First-principles data

According to r²SCAN, monoclinic Ti2TaNbCu8 [No. 12] has an E_f of -0.1 eV atom⁻¹.

According to r²SCAN+SOC, tetragonal Ta2Sn [No. 139] has an E_f of 0.0 eV atom⁻¹.